DFT results

tetragonal BaPbZr2O6 (P4/mmm, #123), (001) plane strained biaxially by -0.5% | LAK (remark: doubtful) | hole effective mass m_h* harmonically averaged over directions 1.579 m₀
NbWTe4, freestanding sheet, in-plane ε_xx = ε_yy = +3% | r2SCAN | DOS near E_F (about ±0.2 eV) 0.563 states/eV per atom | strain energy per atom 17.45 meV per atom | average in-plane stress σ_2D (+ tensile, − compressive) 2.478 N/m
hexagonal Mn3Ga | PBEsol (remark: not the ground state; doubtful: it includes the strain energy of another functional's geometry) | E_f 0.0 eV atom⁻¹
monoclinic PbCdSe2 (Cm, #8) | LDA | E_f -0.6 eV atom⁻¹